Calculated properties

We ran DFT-PBEsol on MgLa2SiO6 (R-3) and found that its Debye temperature from elastic constants is 455.4 K.
When GaInNi4Ti2 (P4/mmm, No. 123) is calculated with MS1, the calculated bandgap is 0.00 eV.
We ran DFT-HSE06 on PrAlH6 (R-3m) and found that its net magnetization is 0.25 μB per atom.
When SnGa2Te (I-42d, No. 122) is calculated with PBE0, the calculated bandgap is 1.15 eV.
When TbPdC2 (Amm2) (on the lattice of TbNiC2) is calculated with MS-B86bl, the DOS within ~0.2 eV of EF is 0.786 states/eV per atom, the ⟨vF⟩ is 1.508 10⁵ m/s, the spin polarization near EF is -73.14 % and the maximum local spin moment is 5.739 μ_B.
We ran evGW0@PBEsol on Bi2Si3O9 (P63/m, No. 176) and found that its calculated bandgap is 5.66 eV.
When post-aragonite strontium carbonate (Pmmn, No. 59) is calculated with DFT-PBEsol, the formation energy from the elements is -2.29 eV atom⁻¹. In the lab, SrCO3 (Pnma) shows a formation enthalpy of -1220.1 kJ/mol (298 K).
We ran vdW-DF2 on AlFe2Ti (P4/mmm, No. 123) (ε_biax = -2.25% in the (100) plane, all other strains zero) (remark: without LO-TO splitting) and found that its maximum zone-center phonon frequency (no LO-TO splitting) is 378 cm-1.
When Sc5Ga3N7P (P3m1, No. 156) is calculated with revPBE0, the calculated bandgap is 1.36 eV.
When Pt7Zr4Ge6 (Im-3m, No. 229) is calculated with PET-OMAD-S (machine-learned potential), the formation energy from the elements is -0.79 eV atom⁻¹.
We ran DFT-r2SCAN on Cd3STe2 (Imm2, No. 44) (-2% isotropic strain within the (001) plane) and found that its volume is 31.3 Å3/atom.
We ran DFT-PBEsol on Mn6PdFe2 (C2/m, No. 12) (-0.8% isotropic strain within the (001) plane) (remark: not the ground state; doubtful) and found that its net magnetization is 0.19 μB per atom.